Task: estimate the r2SCAN result for Bi substituting for Si (site 2 of 2) in AuSiAs (P1) (1 in 12).
Answer: substitution energy 1.37 eV

Task: estimate the PBEsol result for a Ga substitutional on Co (Ga_Co) (site 1 of 2) in Co₃Se₄O₁₀Cl₂ (C2/m, monoclinic) (sublattice concentration 1/6).
Answer: substitution energy -1.82 eV

Q: What does PBEsol give for a Sb substitutional on Se (Sb_Se) (5-fold site) in La₄MnOSe₆ (P6₃mc, hexagonal) (sublattice concentration 1/12)?
A: The substitution energy is 2.31 eV.

Task: estimate the LDA result for Pb substituting for In in InGaAl2P4 (Amm2) (1 in 4) (remark: doubtful: it includes the strain energy of another functional's geometry).
Answer: substitution energy 1.73 eV